| Crystal | Space group | Method | G [GPa] | Young's modulus (Y) [GPa] |
|---|---|---|---|---|
| SrAg2In | Pnma | r2SCAN meta-GGA | 15 | 41 |